crystal & symmetry & system & functional & result \\
\hline
Zr2Se (zirconium selenide) & Pnnm, no. 58 & neutral Zr vacancy, 4g (0.3, 0.7, 0), zirconium-rich growth & r²SCAN & formation energy before geometry optimization 1.59 eV; change in total magnetic moment 0.0 Bohr magnetons \\
Fe2P-type Pd2Ge & - & neutral Pd vacancy, Wyckoff position 3f at (0.39, 0, 0), in the Pd-rich limit & r²SCAN & formation energy before geometry optimization 1.28 eV; change in total magnetic moment 0.0 Bohr magnetons \\
Y5Ir3 & P63/mcm & neutral Y vacancy, site 4d at 1/3 2/3 0, Y-rich & r²SCAN & formation energy before geometry optimization 2.74 eV; change in total magnetic moment 0.0 Bohr magnetons \\
MgSeO4 & Cmcm, no. 63 & neutral Mg vacancy, Mg-rich conditions & r²SCAN & formation energy before geometry optimization 11.13 eV; change in total magnetic moment 2 Bohr magnetons \\
Zn2Ti3O8 (zinc titanium oxide) & C2/m, no. 12 & neutral Ti vacancy, Wyckoff site 4h, x = 0, y = 0.27, z = 0.5, titanium-rich growth & r²SCAN & formation energy before geometry optimization 16.29 eV; change in total magnetic moment 2 Bohr magnetons \\
CaCo2Ge2 & I4/mmm & neutral Co vacancy, Co-rich & r²SCAN & formation energy before geometry optimization 1.15 eV; change in total magnetic moment 0.2 Bohr magnetons \\
Ba-Cu-In compound BaCuIn2 & Cmcm, no. 63 & neutral Ba vacancy, Ba-rich conditions & r²SCAN & formation energy before geometry optimization 2.76 eV; change in total magnetic moment 0.0 Bohr magnetons \\
Ba2CaPd3O6 & Fmmm & neutral Ba vacancy, site 8f at 0.25 0.25 0.25, Ba-rich & r²SCAN & formation energy before geometry optimization 8.08 eV; change in total magnetic moment 2 Bohr magnetons \\
Ca2NiN2 (calcium nickel nitride) & I4/mmm, no. 139 & neutral Ni vacancy, Ni-rich conditions & r²SCAN & formation energy before geometry optimization 3.68 eV \\
Ta2NiSe7 & C2/m & neutral Ni vacancy, Ni-rich & r2SCAN+rVV10 & formation energy before geometry optimization 2.52 eV; change in total magnetic moment 0.0 Bohr magnetons \\
fluorite-type PtSn2 & Fm-3m & neutral Pt vacancy, Pt-rich & r²SCAN & formation energy before geometry optimization 2.25 eV; change in total magnetic moment 0.0 Bohr magnetons \\
FeB-type HfB & - & neutral B vacancy, B-rich conditions & r²SCAN & formation energy before geometry optimization 3.70 eV \\